trigonal BeZn₂S₂Se (space group P3m1)
functional: GGA-PBE
electron effective mass: 0.18 m_e

cubic RbLiTa₂O₆ (space group Fm3̄m), at 10 GPa
functional: GGA-PBEsol
electron effective mass: 0.38 m_e

HfSiO4 (space group P-3m1), on the lattice of GeSiO4
functional: GGA-PBE
electron effective mass: 0.66 m_e

monoclinic Ge₂Sc₂S₂Te₃ (space group Cm)
functional: r²SCAN
electron effective mass: 0.60 m_e

orthorhombic lithium metasilicate (space group Cmc2₁)
functional: GGA-PBE
electron effective mass: 0.57 m_e

Sc2Ge2Te5 (space group P-3m1), +3% biaxial strain in the (0001) plane
functional: rev-vdW-DF2
remark: doubtful: the result may have an error that comes from the set-up or the analysis
electron effective mass: 0.40 m_e

Sn3GeSe4 (space group Pm), -1% biaxial strain in the (001) plane
functional: r2SCAN+rVV10
remark: doubtful
electron effective mass: 0.25 m_e

SrPbAsBr (space group Pmm2)
functional: r2SCAN+rVV10
electron effective mass: 0.70 m_e

8H-SiC (space group P63mc), +0.75% uniaxial strain along [11-20]
functional: GGA-PBE
electron effective mass: 0.39 m_e
measured: unstrained SiC (phase not stated): electron mass 0.6 m_e

trigonal WMoS₃Te (space group P3m1)
functional: PBE+D3(BJ)
electron effective mass: 0.57 m_e

tetragonal Mg₂SnSiN₄ (space group I4̄), +2% biaxial strain in the (001) plane
functional: PBE+D3
electron effective mass: 0.26 m_e

tetragonal SnSi₂C₃ (space group I4̄m2), +2.4% biaxial strain in the (001) plane
functional: LDA
remark: doubtful
electron effective mass: 0.28 m_e

rhombohedral LaSbSc₂O₆ (space group R32)
functional: r²SCAN
electron effective mass: 0.47 m_e

monoclinic Mg₃CdZn₂S₆ (space group Pm)
functional: mBJ
electron effective mass: 0.30 m_e

tetragonal GeZrO₄ (space group P4̄m2)
functional: GGA-PBE
electron effective mass: 0.27 m_e

rhombohedral CuBiCl₄ (space group R3̄m)
functional: GGA-PBE
electron effective mass: 1.01 m_e